DFT results

An ordered monolayer of the phosphonic acid C8H19O3P (R-PO(OH)2 → RPO3H* + ½ H2, R = octyl) on clean Cu(111) was studied in optB88-vdW on rev-vdW-DF2 geometries (remark: not checked against measurements; a small difference, which magnifies errors), where its reaction energy per added molecule (on going from 3.64 to 4.55 per nm², negative if favourable) equals -2.5 eV and its reaction energy per added molecule (on going from 4.55 to 5.21 per nm², negative if favourable) equals -2.0 eV.

Within optB88-vdW on rev-vdW-DF2 geometries, an ordered monolayer of the phosphonic acid C11H25O3P (R-PO(OH)2 → RPO3H* + ½ H2, R = undecyl) on clean W(110) (remark: not checked against measurements; a small difference, which magnifies errors) is found to have a reaction energy per added molecule (on going from 3.54 to 4.04 per nm², negative if favourable) of -4.2 eV and a reaction energy per added molecule (on going from 4.04 to 4.72 per nm², negative if favourable) of -5.0 eV.

Within BEEF-vdW on rev-vdW-DF2 geometries, an ordered monolayer of the silanetriol C4H12O3Si (O-H* + R-Si(OH)3 → O-Si(OH)2R* + H2O, R = butyl) on β-Si₃N₄(0001) terminated with 6.0 OH nm⁻² and 6.0 NH nm⁻² (remark: not checked against measurements; the silanes aren't cross-linked; a small difference, which magnifies errors) is found to have a reaction energy per added molecule (on going from 2.00 to 4.00 per nm², negative if favourable) of -0.1 eV.

An ordered monolayer of the carboxylic acid C11H5F17O2 (R-COOH → RCOO* + H*, R = 1H,1H,2H,2H-perfluorodecyl, H* on a surface anion) on clean (111) facet of Cu₂O was studied in rev-vdW-DF2 (remark: not checked against measurements; a non-stoichiometric surface may be more stable; a small difference, which magnifies errors; at one density or more, includes a rearrangement of the surface; at one density or more, protons moved, so the layer isn't quite the equation's product), where its reaction energy per added molecule (on going from 2.15 to 3.23 per nm², negative if favourable) equals -2.4 eV.

An inhibitor layer of butanethiol (bound by BuSH + OH* → C4H9S* + H2O) on amorphous WO₃ with 4.1 × 10¹⁴ OH/cm² (model of W native oxide) (A = 1.46 nm² per cell) was studied in r²SCAN+rVV10 (remark: this method missed its lab check on layers' densities and losses; one patch of a glass that a learned potential made; the full layer is unfavourable at 200 °C and 100 Pa; this layer may not form), where its reaction energy per added molecule (from 3.4 to 4.1 per nm²) equals 0.37 eV.

An inhibitor layer of HCOOH (bound by HCOOH → CHO2* + ½ H2) on bare TiN(100) (1.78 nm² cell) was studied in r²SCAN+rVV10 (remark: this method missed its lab check on layers' densities and losses; its electronic state is in doubt), where its reaction energy per added molecule (from 0 to 0.6 per nm²) equals -2.55 eV, its reaction energy per added molecule (from 0.6 to 1.1 per nm²) equals -2.54 eV, its reaction energy per added molecule (from 1.1 to 1.7 per nm²) equals -2.54 eV, its reaction energy per added molecule (from 1.7 to 2.2 per nm²) equals -2.50 eV, its reaction energy per added molecule (from 2.2 to 3.4 per nm²) equals -2.50 eV and its reaction energy per added molecule (from 3.4 to 3.9 per nm²) equals -2.46 eV.

Within optB88-vdW//r²SCAN+rVV10, an inhibitor layer of (dimethylamino)trimethylsilane (bound by SiMe3(NMe2) → SiC5H14N* + ½ H2) on clean (010) surface of orthorhombic NiSi (Pnma, b < a and b < c) (A = 1.13 nm² per cell) (remark: r2SCAN+rVV10 missed its lab check on layers' densities and losses; another form might fill its gaps; the full layer is bonded otherwise than a lone molecule; the slab has a lower form) is found to have a reaction energy per added molecule (from 0 to 0.9 per nm²) of -1.51 eV and a reaction energy per added molecule (from 0.9 to 1.8 per nm²) of -0.36 eV.

An ordered monolayer of the thiol C8H18S (R-SH → RS* + H*, R = octyl, H* on a surface anion) on bare monoclinic HfO2(-111) was studied in rev-vdW-DF2 (remark: not checked against measurements; a small difference, which magnifies errors; at one density or more, protons moved, so the layer isn't quite the equation's product), where its reaction energy per added molecule (on going from 2.29 to 4.58 per nm², negative if favourable) equals -1.3 eV.

Within HSE06-D3(BJ)//r²SCAN+rVV10, an inhibitor layer of trimethoxy(propyl)silane (bound by Si(nPr)(OMe)3 → SiC5H13O2* + CH3O*) on native oxide of molybdenum, modeled as amorphous MoO₃ with 4.1 OH per nm² (A = 1.46 nm² per cell) (remark: r2SCAN+rVV10 missed its lab check on layers' densities and losses; one patch of a glass that a learned potential made; the reference surface relaxed to a lower form) is found to have a reaction energy per added molecule (from 0 to 0.7 per nm²) of -1.04 eV.

Within optB88-vdW//r²SCAN+rVV10, an inhibitor layer of ethanol (bound by EtOH + OH* → C2H5O* + H2O) on amorphous TiO2 with 4.1 OH per nm² (1.46 nm² cell) (remark: r2SCAN+rVV10 missed its lab check on layers' densities and losses; one patch of a glass that a learned potential made; sensitive to the site) is found to have a reaction energy per added molecule (from 0 to 0.7 per nm²) of -0.50 eV, a reaction energy per added molecule (from 0.7 to 1.4 per nm²) of -0.42 eV, a reaction energy per added molecule (from 1.4 to 2 per nm²) of -0.28 eV, a reaction energy per added molecule (from 2 to 2.7 per nm²) of -0.10 eV, a reaction energy per added molecule (from 2.7 to 3.4 per nm²) of -0.10 eV and a reaction energy per added molecule (from 3.4 to 4.1 per nm²) of -0.01 eV.

Within r²SCAN+rVV10, an inhibitor layer of methanesulfonic acid (bound by MeSO3H + OH* → CH3SO3* + H2O) on amorphous SiO₂ film surface with an areal OH density of 4.1/nm² (A = 1.45 nm² per cell) (remark: this method missed its lab check on layers' densities and losses; one patch of a glass that a learned potential made; the slab has a lower form) is found to have a reaction energy per added molecule (from 0 to 0.7 per nm²) of -0.46 eV, a reaction energy per added molecule (from 0.7 to 1.4 per nm²) of -0.21 eV, a reaction energy per added molecule (from 1.4 to 2.1 per nm²) of -0.15 eV, a reaction energy per added molecule (from 2.1 to 2.8 per nm²) of -0.02 eV, a reaction energy per added molecule (from 2.8 to 3.4 per nm²) of -0.11 eV and a reaction energy per added molecule (from 3.4 to 4.1 per nm²) of 0.73 eV.

Within HSE06-D3(BJ)//r²SCAN+rVV10, an inhibitor layer of 1,2,4-triazole (bound by triazole + OH* → C2H2N3* + H2O) on amorphous Al₂O₃ film surface with an areal OH density of 7.2/nm² (A = 1.11 nm² per cell) (remark: r2SCAN+rVV10 missed its lab check on layers' densities and losses; one patch of a glass that a learned potential made; sensitive to the site; some protons have moved; the slab has a lower form) is found to have a reaction energy per added molecule (from 0 to 0.9 per nm²) of -0.68 eV and a reaction energy per added molecule (from 0.9 to 1.8 per nm²) of -0.60 eV.

An ordered monolayer of the phosphonic acid C6H7O3P (R-PO(OH)2 → RPO3H* + ½ H2, R = phenyl) on bare Ta(110) was studied in BEEF-vdW on rev-vdW-DF2 geometries (remark: not checked against measurements; a small difference, which magnifies errors; at one density or more, a proton has passed between the heads, so the equation gives their average form), where its reaction energy per added molecule (on going from 4.35 to 5.21 per nm², negative if favourable) equals 0.6 eV.

An inhibitor layer of N,N-dimethylaniline (bound by PhNMe2 → C8H10N* + ½ H2) on clean Ru(0001) (A = 1.57 nm² per cell) was studied in RPBE//r²SCAN+rVV10 (remark: r2SCAN+rVV10 missed its lab check on layers' densities and losses), where its reaction energy per added molecule (from 0 to 0.6 per nm²) equals -0.37 eV, its reaction energy per added molecule (from 0.6 to 1.3 per nm²) equals 0.24 eV, its reaction energy per added molecule (from 1.3 to 1.9 per nm²) equals 1.52 eV and its reaction energy per added molecule (from 1.9 to 2.5 per nm²) equals 2.55 eV.

An ordered monolayer of the phosphonic acid C18H39O3P (R-PO(OH)2 → RPO3H* + ½ H2, R = octadecyl) on clean Mo(110) was studied in optB88-vdW on rev-vdW-DF2 geometries (remark: not checked against measurements; a small difference, which magnifies errors), where its reaction energy per added molecule (on going from 3.58 to 4.09 per nm², negative if favourable) equals -5.6 eV and its reaction energy per added molecule (on going from 4.09 to 4.77 per nm², negative if favourable) equals -5.9 eV.

Within optB88-vdW on rev-vdW-DF2 geometries, an ordered monolayer of the thiol C8H18S (R-SH → RS* + ½ H2, R = octyl) on bare Au(111) (remark: not checked against measurements; without the metal adatoms that real thiolates bind; without the herringbone reconstruction; a small difference, which magnifies errors) is found to have a reaction energy per added molecule (on going from 3.92 to 4.58 per nm², negative if favourable) of -1.6 eV and a reaction energy per added molecule (on going from 4.58 to 5.49 per nm², negative if favourable) of -0.4 eV.